r2SCAN+rVV10 run on vacuum-separated HfO2 (001) slab containing 6 cation layers and constructed from the monoclinic structure (space group P21/c), 2×1 surface cell, unpassivated surfaces, 2 Lu_Hf and 1 V_O per 53 Å² supercell, dopants in the central layers of the slab (remark: not checked against measurements) finished: avg. effective CN of Lu = 6.3, mean Lu bond distance = 2.203 Å, ⟨q_Bader⟩ of Lu = 2.12 e, minimum distance between lutetium atoms = 4.42 Å, separation of the closest Lu–V_O pair = 2.14 Å, change in bond vectors far from the dopant atoms (mean) = 0.05 Å